formula	symmetry	method	volume [Å³ per atom]
Ti4Zn2AlGa5	Cm	hybrid DFT (HSE06)	15.3
TiMoAl4 intermetallic	Imma, No. 74	MACE-MPA-0 (machine-learned potential)	15.4
L10 CoNi	P4/mmm	DFT (PBEsol)	10.4
TiNa2TeO6	R-3, No. 148	r2SCAN+D3(BJ)-ATM	10.9
MgIrLi2 intermetallic	Fmmm, No. 69	DFT (PBEsol)	14.3
Zr6N5O	C2/m, No. 12	DFT (PBEsol)	11.8
BaAgSi (barium silver silicide)	P63/mmc, No. 194	r2SCAN+SOC	28.0
In10Sn4Bi intermetallic	I4/m, No. 87	PET-MAD-S 1.6 (machine-learned potential)	31.2
YTa2Ge2 (yttrium tantalum germanide)	I4/mmm, No. 139	DFT (r2SCAN)	19.4
Pd2Pt5Au3Ag intermetallic	Cm, No. 8	DFT (r2SCAN)	16.0
MgZn2S3 (magnesium zinc sulfide)	Cmc21, No. 36	MS1	20.9
CdAlAsSe	R3m	DFT (r2SCAN)	25.4